DFT results

| Compound | Space group | System | Functional | Remark | Work function φ [eV] |
|---|---|---|---|---|---|
| CaCo2Si2 | - | (100) film, about 10 Å thick, with Pd for the outermost Co | MS0 | - | 4.0 |
| Ag1 Cu5 Ni1 | I4mm | (1 0 0) surface, t_film = 5.3 Å | r2SCAN | - | 4.4 |
| Ag4 In1 | R-3m | (10-11) surface, t_film = 5.1 Å | HSEsol | - | 4.2 |
| Mg2CuAl | P63/mmc | (11-20) surface, 10.9 Å film | vdW-DF | - | 3.6 |
| As2 Se1 Te2 | - | Sc substitutional on Te in a sheet, 1 in every 24 substituted | PBEsol | doubtful | 4.7 |
| Ru2PtGa3 | Cmmm | (010) surface, 12.7 Å film | r2SCAN | - | 4.7 |
| NdCu2In | Fm-3m | (110) surface, 4.7 Å film | LDA+U | - | 3.2 |
| Co1 Ni4 Pt2 | C2/m | (1 1 0) surface, t_film = 10.0 Å | PBEsol | - | 4.8 |
| Y3Ag2Al | P-3m1 | (10-10) surface, 17.5 Å film | r2SCAN | - | 3.0 |
| La1 Ni4 Sn2 Y1 | P-6m2 | (11-20) surface, t_film = 10.9 Å | PBEsol | - | 3.9 |
| Ag3 Au1 In8 | Pm-3m | (1 1 1) surface, t_film = 7.6 Å | PBEsol | - | 4.0 |
| Mg1 Rh1 Si2 | Cmcm | (0 1 0) surface, t_film = 8.9 Å | HSE06 | - | 3.5 |
| Fe2 Mn1 Ni2 Pd1 | - | (110) film, ~7 Å thick, outermost Mn replaced by Pt | mBEEF | - | 4.8 |
| Ge1 Mo1 Pt2 Si2 | Pmc21 | (0 1 0) surface, t_film = 9.3 Å | HSE06 | - | 4.1 |
| Mn3Rh | - | (111) film, about 8 Å thick | optPBE-vdW | - | 5.1 |
| Cu1 Mo1 Pt2 | P4/mmm | (1 1 0) surface, t_film = 3.9 Å | r2SCAN | - | 5.1 |